amorphous InGaZnO4 (cooled at 270 K/ps), O atom (bonded to 2 Ga and 1 Zn; 3.02 Å from the defect) at interstitial H (charge -1; as H on metal; nearest metals Zn at 1.7 Å, In at 1.9 Å, Zn at 2.6 Å, Ga at 2.8 Å and Ga at 3.0 Å) by r2SCAN meta-GGA (remark: not checked against measurements; a learned potential made the glass; usually not the lowest form at this charge; without the cell's charged background, about 0.2 eV higher per unit of positive charge; with the core hole its sign may differ) -> O 1s binding energy shift in the initial-state approximation, relative to the O mean in the pristine film 0.09 eV, O 1s binding energy shift without final-state effects, relative to the same atom in the absence of the defect 0.02 eV